{"compound": "zincblende BP(110)", "space_group": "F-43m", "system": "8.0 Å thick film", "method": "r²SCAN+D4", "VBM depth below vacuum [eV]": 5.9}
{"compound": "ordered W0.25Mo0.75S2", "space_group": "P-6m2", "method": "SevenNet-0+D3(BJ) (machine-learned potential)", "Hill shear modulus [GPa]": 32.93, "Young's modulus (Voigt–Reuss–Hill average) [GPa]": 86.10, "single-crystal elastic constant C11 [GPa]": 210.4, "single-crystal elastic constant C12 [GPa]": 109.6, "single-crystal elastic constant C13 [GPa]": 17.71, "single-crystal elastic constant C33 [GPa]": 79.87}
{"compound": "A15 Mo3Si", "system": "neutral Si vacancy (V(Si)), supercell of 32 atoms", "method": "DFT (LDA)", "average outward relaxation of the first-neighbor shell around the defect [Å]": -0.029, "max. displacement of host atoms [Å]": 0.030}
{"compound": "SnSi2Ge3", "space_group": "Imm2", "system": "(010) surface, 6.1 Å film, hydrogen-capped", "method": "PBE0@PBE", "VBM depth below vacuum [eV]": 4.9}
{"compound": "AsAu3S3", "space_group": "R3c", "method": "PET-MAD-S 1.6 (machine-learned potential)", "V/N [Å³ per atom]": 22}
{"compound": "Cd2SeTe2Zn(010)", "space_group": "Imm2", "system": "8.7 Å thick film", "method": "PBE0@PBE", "calculated E_g [eV]": 2.7}
{"compound": "Al3PSb2", "space_group": "I-4m2", "system": "substitutional Ge on the P site (Ge(P)), 1 of 5 replaced", "method": "PBE+D3", "calculated largest energy gap near the Fermi level [eV]": 0.891, "calculated HOMO-LUMO gap [eV]": 0.000}
{"compound": "ordered CuBr0.25Cl0.75", "space_group": "P-43m", "method": "PBE+SOC", "electron effective mass [mₑ]": 0.20}
{"compound": "rock-salt InN", "space_group": "Fm-3m", "method": "WC", "remark": "doubtful", "D(E) averaged from about 0.4 eV below to about 0.4 eV above E_F [states/eV per atom]": 0.048}
{"compound": "ordered HgTe0.25Se0.75", "space_group": "P-43m", "method": "PET-OMAD-S (machine-learned potential)", "E_form [eV atom⁻¹]": -0.2}
{"compound": "ordered Ga0.4Al0.6Sb(100)", "space_group": "Imm2", "system": "6.5 Å thick film", "method": "SCAN", "VBM depth below vacuum [eV]": 5.0}
{"compound": "Bi2Te3", "space_group": "R-3m", "measured": "formation enthalpy -78.2 kJ/mol", "method": "PBE+D3", "remark": "doubtful: it includes the strain energy of another functional's geometry", "E_form [eV atom⁻¹]": -0.2}